Simulation summary

atomic H adsorbed on bare rutile TiO2(110) (coverage 0.87 per nm²) was studied in r2SCAN+rVV10 (remark: a self-trapped state could be lower; the gap nearly closes, so it's sensitive to the cell and method), where its minimum H-O distance between adsorbate H and surface O equals 0.96 Å.
atomic H adsorbed on hydroxylated bixbyite In2O3(111), with 3.4 bridging OH per nm² (θ = 0.56 nm⁻²) was studied in r2SCAN+rVV10 (remark: a self-trapped state could be lower; the gap nearly closes, so it's sensitive to the cell and method), where its minimum H-O distance between adsorbate H and surface O equals 0.97 Å.
Within r2SCAN+rVV10, H adsorbed on the clean a-HfO2 surface (θ = 0.84 nm⁻²) (remark: one small patch, and a learned potential made the glass) is found to have a minimum H-O distance between adsorbate H and surface O of 0.96 Å.
Within r2SCAN+rVV10, atomic H adsorbed on hydroxylated monoclinic ZrO2(-111), with 2.3 terminal OH, 2.3 bridging OH and 2.3 H2O per nm² (coverage 0.75 per nm²) is found to have a minimum H-O distance between adsorbate H and surface O of 0.97 Å.